| formula | space group | case | theory | remark | result |
|---|---|---|---|---|---|
| β-silicon nitride | P63/m | point defect Rh_{Si}, M_tot = 1 μ_B at q = -2, M_tot = 0 μ_B at q = -3, metastable state at q = -2 | DD-r2SCAN | one charge is never the lowest (negative U); the spin is unsure; a lower electronic state was found; such values missed their lab check | Eem^vert (e⁻ capture, initial q = -2) 0.49 eV; Franck-Condon photoionization energy for electron release from charge -3 3.66 eV; vertical PL energy, valence band hole captured by the defect at q = -3 3.29 eV; vertical photoionisation energy for hole release from charge state -2 6.46 eV |
| monoclinic hafnia | - | point defect Au_{Hf}, overall spin moment 0 μB when the defect charge is -1, 1 μB when it is -2 | hybrid DFT (HSE06) | the host also self-traps holes; such energies were too low in their lab check | vertical PL energy, valence band hole captured by the defect at q = -2 2.05 eV; vertical photoionisation energy for hole release from charge state -1 4.78 eV |
| c-silicon | - | point defect Te_{Si}, overall spin moment 0 μB when the defect charge is +2, 1 μB when it is +1 | DFT (r2SCAN) | such energies were too low in their lab check | Eem^vert (e⁻ capture, initial q = +2) 0.36 eV; Franck-Condon photoionization energy for electron release from charge +1 0.41 eV; vertical PL energy, valence band hole captured by the defect at q = +1 0.37 eV; vertical photoionisation energy for hole release from charge state +2 0.42 eV |
| α-quartz SiO2 | P3221 | Mg on Si's site next to interstitial H, net spin 0 μB at charge +1 and 1 μB at charge 0, in a metastable form at charge 0 | HISS | it has rearranged away from the named sites; a lower electronic state was found; such values missed their lab check | Eem^vert (e⁻ capture, initial q = +1) 1.16 eV; vertical photoionisation energy for hole release from charge state +1 7.81 eV |